Computed values

compound, symmetry, case, method, remark, result
tetragonal Rb2HgF4 (rubidium mercury fluoride), "I4/mmm, no. 139", -, GGA-PBEsol, -, volume per atom 21 Å^3/atom
tetragonal Li3PS4, "I-42m, no. 121", "ε_[110] = +2%, uniaxial", r²SCAN, without LO-TO splitting, top zone-centre optical mode 533 cm⁻¹
orthorhombic Ga2BP3, "Imm2, no. 44", -, GGA-PBEsol, -, volume per atom 17 Å^3/atom
monoclinic ZnFeSSe, "Cm, no. 8", biaxially strained by +2.4% in the (001) plane, GGA-PBE, doubtful, density of states within about 0.4 eV of the Fermi energy 0.690 states/eV per atom